Q: What does Boltzmann equation in PET-MAD (on a structure that the potential relaxed and DFT didn't) give for N2 Na1 Re1 (P6_3/mmc, No. 194) (temperature: 300)?
A: The phonon mean free path at 50% cumulative lattice thermal conductivity at 300 K (BTE, machine-learning potential) is 111.5 nm.

Q: What does r2SCAN+rVV10 give for ordered GeTe0.5Se0.5 (P6_3mc, No. 186)?
A: The volumetric mass density is 5.61 g cm⁻³, the energy relative to competing phases is 14 meV/atom and the cohesion energy is 3.46 eV atom⁻¹.

Task: estimate the PBEsol result for MgCuAl (F-43m) (wavelength: 250, thickness: 10).
Answer: CIELAB b* -11, chroma in the L*a*b* color space 42, flat-surface absorptance averaged over the solar spectrum 20 %, luminous transmittance T_lum at a film thickness of 10 nm 56 % and hyperbolic bandwidth 0.00 eV

Q: What does HSE06 give for hexagonal lanthanum trihydroxide (P6_3/m, No. 176)?
A: The theoretical smallest direct gap is 5.37 eV, the volumetric mass density is 4.39 g cm⁻³ and the energy relative to competing phases is -28 meV/atom.
Experiment gives La(OH)3 (P63/m) a density of 4.44 g/cm³.

Task: estimate the r2SCAN result for Fe3 Sb4 U3 (I-43d, No. 220).
Answer: ΔEf -0.32 eV atom⁻¹

Q: What does r2SCAN give for CaCu2Ge2 (I4/mmm)?
A: The hyperbolic bandwidth is 0.00 eV, the CIELAB L* is 68, the smallest principal plasma frequency ħω_p is 5.47 eV and the plasmonic quality factor −ε1/ε2 at 633 nm is 0.00.

Q: What does r2SCAN+rVV10 give for Ruddlesden-Popper Sr2ZrO4 (I4/mmm, No. 139)?
A: The theoretical energy band gap is 3.78 eV.

Q: What does r2SCAN give for Hf2 Ir3 N1 Zr3 (P6_3/mcm, No. 193)?
A: The volumetric mass density is 13.26 g cm⁻³, the energy relative to competing phases is 45 meV/atom, the cohesion energy is 7.36 eV atom⁻¹ and the DOS at the Fermi level is 0.79 per eV per atom.

Q: What does r2SCAN, from the optical spectrum give for Pb3 Sr1 (Pm-3m, No. 221)?
A: The conduction-electron plasma energy is 4.36 eV.

Task: estimate the r2SCAN+rVV10 result for F3 H3 K2 Si1 (R3m, No. 160).
Answer: net spin moment 0.00 Bohr magnetons per atom

Task: estimate the r2SCAN+rVV10 result for Nb2O3Br4 (C2) (remark: or more).
Answer: highest hole effective mass in any crystal direction 50 m0

Task: estimate the PBEsol result for IrAl3 (Pm-3n).
Answer: ωln 19.6 meV and λ × mean-squared phonon energy 140 meV²

Q: What does r2SCAN give for Al1 Be1 Si2 Th2 (P-6m2, No. 187)?
A: The ΔEf is -0.60 eV atom⁻¹.

Task: estimate the r2SCAN+rVV10 result for LiBaAs (P-6m2).
Answer: lightest principal electron mass 0.099 m0, m*e along the heaviest axis 0.565 m0, m*_DOS,e 0.295 m0, energy of the next band above the CBM at the same k-point, relative to the CBM 1.70 eV, lowest hole effective mass in any crystal direction 0.108 m0 and highest hole effective mass in any crystal direction 1.484 m0

Task: estimate the r2SCAN result for As2 Ca1 Hf1 Pt2 (P6_3/mmc, No. 194).
Answer: average volume per atom 19.6 Å^3/atom

Task: estimate the linear response in PBEsol result for Al1 C1 Y1 (Cmcm, No. 63).
Answer: electron-phonon coupling constant 0.17

Q: What does r2SCAN give for As1 Ba2 Ca2 Tl1 (P4mm, No. 99)?
A: The theoretical energy band gap is 0.00 eV.

Task: estimate the r2SCAN+D4, averaged at 300 K result for LuOI (lutetium oxide iodide) (P4/nmm, No. 129).
Answer: mean hole effective mass mh* 0.67 m0

Task: estimate the r2SCAN result for Hf2CS MAX phase (P63/mmc).
Answer: average volume per atom 14.9 Å^3/atom

Task: estimate the r2SCAN+rVV10 result for Cs2 Cu1 I6 Sc1 (Fm-3m, No. 225).
Answer: net spin moment 0.00 Bohr magnetons per atom

Task: estimate the HSE06 result for ThNF (thorium nitride fluoride) (R-3m, No. 166).
Answer: ΔEf -2.99 eV atom⁻¹

Q: What does r2SCAN+rVV10 give for Cu1 Na1 Rb2 S2 (Ibam, No. 72)?
A: The ΔEf is -1.02 eV atom⁻¹.

Task: estimate the HSE06+D3 result for K1 Na1 Te1 (Pnma, No. 62).
Answer: theoretical smallest direct gap 3.13 eV, volumetric mass density 3.38 g cm⁻³ and energy relative to competing phases -62 meV/atom

Q: What does r2SCAN give for Al1 In1 Se3 (R3m, No. 160)?
A: The volumetric mass density is 4.80 g cm⁻³, the energy relative to competing phases is 38 meV/atom and the cohesion energy is 3.54 eV atom⁻¹.

Q: What does r2SCAN give for Ba2 H4 Pt1 (I4/mmm, No. 139)?
A: The net spin moment is 0.00 Bohr magnetons per atom.

Task: estimate the r2SCAN+rVV10 result for β-thallium(I) tellurite.
Answer: pressure coefficient of the mean refractive index 71.39 10⁻³ per GPa, max. stress optical coefficient (SOC) 69.92 per TPa, largest longitudinal-mode acousto-optic figure of merit 244 10⁻¹⁵ s³/kg and highest value of the Brillouin figure n⁷p²/(ρv) 1334.9 10⁻⁹ m² s/kg

Task: estimate the r2SCAN, for the best-conducting or the mean polarisation result for Ca1 Cu3 Zn2 (Amm2, No. 38).
Answer: lowest plasmon energy (best-conducting or mean polarization) 12.08 eV

Task: estimate the r2SCAN result for S1 Sn1 Th1 (P4/nmm, No. 129).
Answer: ρph(300 K) along the best-conducting direction (r2SCAN) 9.15 micro-ohm cm, resistivity anisotropy ρ_max/ρ_min (r2SCAN) 13.01, Ziman resistivity ρe-ph at T = 77 K (r²SCAN) 2.23 micro-ohm cm, temperature coefficient of resistivity (TCR) due to electron-phonon scattering at 300 K, calculated with r2SCAN 0.36 % per K, electron momentum relaxation time at 300 K (Drude model) 17.9 fs and plasma energy ħω_p (r2SCAN) 4.54 eV

Task: estimate the r2SCAN, for the best-conducting or the mean polarisation result for Ni2 Si1 Sr1 (Pmmn, No. 59).
Answer: lowest plasmon energy (best-conducting or mean polarization) 13.28 eV

Task: estimate the r2SCAN result for Ba5 Cu10 K3 Te16 (P4mm, No. 99).
Answer: volumetric mass density 5.96 g cm⁻³, energy relative to competing phases 65 meV/atom, cohesion energy 3.39 eV atom⁻¹ and DOS at the Fermi level 0.23 per eV per atom

Task: estimate the r2SCAN+rVV10 result for LaRu2As2 (I4/mmm).
Answer: average volume per atom 18.8 Å^3/atom

Task: estimate the derived from perturbation theory for the dielectric response (r2SCAN) result for Br4 Cl1 O3 Y1 (Pc, No. 7).
Answer: birefringence in the layer plane 0.628